Y on Ti's site next to interstitial H in anatase TiO2 (space group I41/amd) (charge +1, spin 1/2, about Cs symmetry, nucleus: O with 3 Ti at 1.92 to 2.00 Å, 2.67 Å from the atom with the most spin, mean of 2 alike) was studied in DD-PBE0 on HSE06 geometries (remark: a lower, rearranged state exists; the sign means little, as η is near 1), where its e²qQ/h for ¹⁷O equals 1.12 MHz.